compound; space group; case; method; remark; specific surface energy [J/m²]; measured
hexagonal Ti5Si3C (11-22); #193; -; DFT-PBEsol; -; 2.37; -
cubic ordered CdTe0.25S0.75 (210); #215; -; DFT-r2SCAN; perhaps lowered by a distortion; 0.53; -
orthorhombic CdBeTe2 (110); #33; -; r²SCAN+rVV10; -; 0.42; -
orthorhombic ZrPdSn (210); #62; -; DFT-r2SCAN; perhaps lowered by a distortion; 1.45; -
hexagonal diamond Si (11-20); -; -; DFT-r2SCAN; -; 1.45; Si (Fd-3m): surface energy = 1.24 J/m²
La2Ir2Ga; Cmce; (131) surface; DFT-r2SCAN; -; 0.96; -
tetragonal Cu2SeBr (112); #122; -; r²SCAN+rVV10; -; 0.40; -
Os2NbGa; Fm-3m; (110) surface; DFT-r2SCAN; -; 2.60; -